DFT results

Task: estimate the r2SCAN result for an O atom (bonded to 2 Ga and 2 Zn; 3.69 Å from the defect) at an O vacancy holding two H (charge +2; as one H on metal and a hydroxyl; the missing O was bonded to 1 Ga and 3 Zn; nearest metals Ga at 1.9 Å, Zn at 1.9 Å, Zn at 2.1 Å, Zn at 2.8 Å and Zn at 3.3 Å) in amorphous Ga-Zn mixed oxide with a molar Ga-to-Zn ratio of 1:2 (remark: such values missed their lab check; a learned potential made the glass).
Answer: ¹⁷O QCC (C_Q) 3.77 MHz and electric field gradient asymmetry parameter 0.36

Task: estimate the r2SCAN result for an O atom (neighbours Zn at 1.95 Å (which has 5 O), Zn at 1.97 Å (4 O), In at 2.11 Å (6 O), Zn at 2.30 Å (4 O); 2.5 Å from the defect) at interstitial H (charge -1; as H on metal; nearest metals Zn at 1.7 Å, In at 1.9 Å, Zn at 3.0 Å, Ga at 3.3 Å and Ga at 3.5 Å) in low-density a-InGaZnO4 (ρ = 5.53 g/cm³) (remark: such values missed their lab check; a learned potential made the glass; usually not the lowest form at this charge; the sign means little, as η is near 1).
Answer: ¹⁷O QCC (C_Q) -2.44 MHz and electric field gradient asymmetry parameter 0.96

Task: estimate the r²SCAN with semicore states result for an O atom (bonded to 1 Ga and 3 Zn at 1.90 to 2.04 Å) in amorphous In-Ga-Zn-O (In:Ga:Zn = 1:1:2) (quenched sample no. 4, free of defects) (remark: such values missed their lab check; a learned potential made the glass).
Answer: ¹⁷O QCC (C_Q) -3.20 MHz

Q: What does LAK on r²SCAN geometries give for an O atom (neighbours Ga at 1.92 Å (which has 5 O), In at 2.02 Å (5 O), In at 2.03 Å (6 O); 3.75 Å from the defect) at an O vacancy (charge 0; the missing O was bonded to 2 In, 1 Ga and 1 Zn; nearest metals Zn at 1.4 Å, In at 2.3 Å, In at 2.4 Å, Ga at 2.4 Å and Zn at 3.5 Å) in amorphous In-Ga-Zn-O (In:Ga:Zn = 2:1:1) (remark: such values missed their lab check; a learned potential made the glass; it may ionize in a larger cell)?
A: The ¹⁷O QCC (C_Q) is 4.37 MHz and the electric field gradient asymmetry parameter is 0.56.

Q: What does LAK on r²SCAN geometries give for an O atom (of a hydroxyl; neighbours Ga at 1.90 Å (which has 4 O), In at 2.21 Å (6 O); H at 0.976 Å; 0.98 Å from the defect) at interstitial H (charge +1; as a hydroxyl; nearest metals Ga at 2.4 Å, Ga at 2.7 Å, In at 2.8 Å, Ga at 3.1 Å and Ga at 3.4 Å) in amorphous In-Ga-Zn-O (In:Ga:Zn = 3:2:1) (remark: such values missed their lab check; a learned potential made the glass)?
A: The ¹⁷O QCC (C_Q) is 6.81 MHz and the electric field gradient asymmetry parameter is 0.82.

Task: estimate the r2SCAN result for an O atom (bonded to 1 In, 1 Ga and 2 Zn; 2.57 Å from the defect) at an O vacancy (charge 0; the missing O was bonded to 1 In, 2 Ga and 1 Zn; nearest metals Ga at 1.6 Å, Ga at 1.7 Å, Zn at 1.8 Å, In at 2.8 Å and Ga at 3.2 Å) in amorphous In-Ga-Zn-O (In:Ga:Zn = 1:3:6) (remark: such values missed their lab check; a learned potential made the glass).
Answer: ¹⁷O QCC (C_Q) -2.76 MHz and electric field gradient asymmetry parameter 0.63

Task: estimate the r2SCAN result for an O atom (bonded to 1 In and 2 Ga; 2.07 Å from the defect) at interstitial H (charge +1; as a hydroxyl; nearest metals Ga at 2.4 Å, In at 2.4 Å, Zn at 2.5 Å, Ga at 2.6 Å and Ga at 2.9 Å) in amorphous In-Ga-Zn-O (In:Ga:Zn = 2:3:1) (remark: such values missed their lab check; a learned potential made the glass).
Answer: ¹⁷O QCC (C_Q) 4.77 MHz and electric field gradient asymmetry parameter 0.58

Task: estimate the LAK on r²SCAN geometries result for an O atom (bonded to 1 In and 2 Ga; 2.78 Å from the defect) at an O vacancy holding one H (charge +1; as H on metal; the missing O was bonded to 1 In and 3 Ga; nearest metals Ga at 1.8 Å, In at 2.0 Å, Ga at 2.5 Å, Ga at 2.7 Å and Ga at 3.0 Å) in amorphous In-Ga mixed oxide with a molar In-to-Ga ratio of 1:1 (remark: such values missed their lab check; a learned potential made the glass; the sign means little, as η is near 1).
Answer: ¹⁷O QCC (C_Q) -4.97 MHz

Q: What does LAK on r²SCAN geometries give for an O atom (bonded to 2 In, 1 Ga and 1 Zn; to 1 In, 1 Ga and 1 Zn without the defect; 2.40 Å from the defect) at an O vacancy (charge 0; the missing O was bonded to 1 In and 3 Ga; nearest metals Ga at 1.4 Å, Ga at 1.5 Å, Ga at 2.4 Å, In at 2.4 Å and Ga at 3.2 Å) in amorphous In-Ga-Zn-O (In:Ga:Zn = 1:3:2) (remark: such values missed their lab check; a learned potential made the glass)?
A: The ¹⁷O QCC (C_Q) is 0.93 MHz.

Task: estimate the r²SCAN with semicore states result for an O atom (bonded to 1 In and 2 Ga at 1.81 to 2.21 Å) in amorphous In-Ga-Zn-O (In:Ga:Zn = 3:1:2) (quenched sample no. 4, free of defects) (remark: such values missed their lab check; a learned potential made the glass).
Answer: ¹⁷O QCC (C_Q) 5.06 MHz

Q: What does r2SCAN give for an O atom (bonded to 3 Ga at 1.83 to 1.95 Å) in amorphous In-Ga mixed oxide with a molar In-to-Ga ratio of 1:2 (quenched sample no. 1, free of defects) (remark: such values missed their lab check; a learned potential made the glass)?
A: The ¹⁷O QCC (C_Q) is 4.33 MHz and the electric field gradient asymmetry parameter is 0.66.

Q: What does r2SCAN give for an O atom (bonded to 2 In and 2 Zn at 1.95 to 2.24 Å) in amorphous In-Zn mixed oxide with a molar In-to-Zn ratio of 1:3 (quenched sample no. 4, free of defects) (remark: such values missed their lab check; a learned potential made the glass)?
A: The ¹⁷O QCC (C_Q) is -1.59 MHz and the electric field gradient asymmetry parameter is 0.86.

Task: estimate the HSE06 on r²SCAN geometries result for an O atom (bonded to 2 In and 1 Zn; to 3 In and 1 Zn without the defect; 1.61 Å from the defect) at an O vacancy holding two H (charge +2; as one H on metal and a hydroxyl; the missing O was bonded to 2 In, 1 Ga and 1 Zn; nearest metals In at 1.6 Å, Ga at 2.4 Å, In at 2.5 Å, Zn at 2.8 Å and In at 3.7 Å) in amorphous In-Ga-Zn-O (In:Ga:Zn = 4:1:1) (remark: such values missed their lab check; a learned potential made the glass).
Answer: ¹⁷O QCC (C_Q) -2.34 MHz

Task: estimate the r2SCAN result for an O atom (bonded to 2 Ga and 1 Zn at 1.83 to 2.01 Å) in amorphous In-Ga-Zn-O (In:Ga:Zn = 1:4:1) (quenched sample no. 2, free of defects) (remark: such values missed their lab check; a learned potential made the glass; the sign means little, as η is near 1).
Answer: ¹⁷O QCC (C_Q) -3.67 MHz and electric field gradient asymmetry parameter 0.93

Task: estimate the HSE06 on r²SCAN geometries result for an O atom (bonded to 4 In; 3.02 Å from the defect) at interstitial H (charge -1; as H on metal; nearest metals In at 2.0 Å, In at 2.0 Å, In at 2.7 Å, In at 3.1 Å and In at 3.2 Å) in amorphous In-Zn mixed oxide with a molar In-to-Zn ratio of 5:1 (remark: such values missed their lab check; a learned potential made the glass; usually not the lowest form at this charge; includes a lasting rearrangement of the glass).
Answer: ¹⁷O QCC (C_Q) 2.00 MHz

Task: estimate the LAK on r²SCAN geometries result for an O atom (bonded to 3 Ga; 3.59 Å from the defect) at interstitial H (charge -1; as a hydroxyl; nearest metals Zn at 2.5 Å, Ga at 2.5 Å, In at 2.7 Å, Ga at 2.8 Å and Ga at 2.8 Å) in amorphous In-Ga-Zn-O (In:Ga:Zn = 2:2:1) (remark: such values missed their lab check; a learned potential made the glass; metals trap two of the electrons, and in HSE06 such forms are almost never as stable as charge +1).
Answer: ¹⁷O QCC (C_Q) 4.75 MHz

Task: estimate the r2SCAN result for an O atom (bonded to 3 In and 1 Zn at 2.08 to 2.31 Å) in amorphous In-Ga-Zn-O (In:Ga:Zn = 3:1:1) (quenched sample no. 4, free of defects) (remark: such values missed their lab check; a learned potential made the glass).
Answer: ¹⁷O QCC (C_Q) 2.69 MHz and electric field gradient asymmetry parameter 0.20

Q: What does HSE06 on r²SCAN geometries give for an O atom (bonded to 1 In, 1 Ga and 1 Zn; 2.95 Å from the defect) at an O vacancy holding one H (charge -1; as H on metal; the missing O was bonded to 1 In and 2 Zn; nearest metals Zn at 1.9 Å, Zn at 1.9 Å, In at 2.5 Å, Zn at 3.0 Å and Ga at 3.1 Å) in amorphous In-Ga-Zn-O (In:Ga:Zn = 1:1:4) (remark: such values missed their lab check; a learned potential made the glass; metals trap two of the electrons, and in HSE06 such forms are almost never as stable as charge +1; includes a lasting rearrangement of the glass)?
A: The ¹⁷O QCC (C_Q) is 5.56 MHz.

Q: What does r2SCAN give for an O atom (bonded to 4 Zn; 3.20 Å from the defect) at an O vacancy (charge +2; the missing O was bonded to 4 Zn; nearest metals Zn at 1.9 Å, Zn at 2.3 Å, Zn at 2.3 Å, Zn at 2.6 Å and Zn at 3.1 Å) in amorphous In-Zn mixed oxide with a molar In-to-Zn ratio of 1:5 (remark: such values missed their lab check; a learned potential made the glass)?
A: The ¹⁷O QCC (C_Q) is 3.03 MHz and the electric field gradient asymmetry parameter is 0.56.

Q: What does HSE06 on r²SCAN geometries give for an O atom (bonded to 3 In; to 3 In and 1 Zn without the defect; 2.75 Å from the defect) at an O vacancy (charge 0; the missing O was bonded to 3 In; nearest metals In at 1.8 Å, In at 2.3 Å, In at 2.3 Å, In at 3.1 Å and In at 3.6 Å) in amorphous In-Ga-Zn-O (In:Ga:Zn = 10:1:1) (remark: such values missed their lab check; a learned potential made the glass; it may ionize in a larger cell)?
A: The ¹⁷O QCC (C_Q) is 3.55 MHz.

Task: estimate the LAK on r²SCAN geometries result for an O atom (bonded to 2 In, 1 Ga and 1 Zn; to 1 In, 1 Ga and 1 Zn without the defect; 2.54 Å from the defect) at an O vacancy (charge 0; the missing O was bonded to 1 In, 2 Ga and 1 Zn; nearest metals Ga at 1.6 Å, In at 1.6 Å, Zn at 1.9 Å, Ga at 3.2 Å and Ga at 3.2 Å) in amorphous In-Ga-Zn oxide (In:Ga:Zn = 1:2:1) (remark: such values missed their lab check; a learned potential made the glass; includes a lasting rearrangement of the glass).
Answer: ¹⁷O QCC (C_Q) 2.58 MHz

Q: What does LAK on r²SCAN geometries give for an O atom (bonded to 2 In and 1 Ga; to 3 In and 1 Ga without the defect; 3.71 Å from the defect) at interstitial H (charge +1; as a hydroxyl; nearest metals In at 2.4 Å, Ga at 2.6 Å, In at 2.7 Å, In at 2.9 Å and Ga at 3.2 Å) in amorphous In-Ga mixed oxide with a molar In-to-Ga ratio of 3:1 (remark: such values missed their lab check; a learned potential made the glass)?
A: The ¹⁷O QCC (C_Q) is 3.20 MHz.

Q: What does r2SCAN give for an O atom (bonded to 3 Ga; 3.05 Å from the defect) at interstitial H (charge -1; as H on metal; nearest metals Ga at 1.5 Å, Ga at 2.9 Å, Ga at 2.9 Å, Ga at 3.0 Å and Ga at 3.3 Å) in amorphous Ga2O3 (remark: such values missed their lab check; a learned potential made the glass; usually not the lowest form at this charge)?
A: The ¹⁷O QCC (C_Q) is 5.96 MHz and the electric field gradient asymmetry parameter is 0.39.

Task: estimate the HSE06 on r²SCAN geometries result for an O atom (bonded to 2 Ga; 3.18 Å from the defect) at an O vacancy holding two H (charge 0; as two H on metals; the missing O was bonded to 3 Ga; nearest metals Ga at 1.6 Å, Ga at 2.0 Å, Ga at 2.1 Å, Ga at 3.5 Å and Ga at 3.5 Å) in amorphous Ga-Zn mixed oxide with a molar Ga-to-Zn ratio of 5:1 (remark: such values missed their lab check; a learned potential made the glass; the sign means little, as η is near 1).
Answer: ¹⁷O QCC (C_Q) -5.12 MHz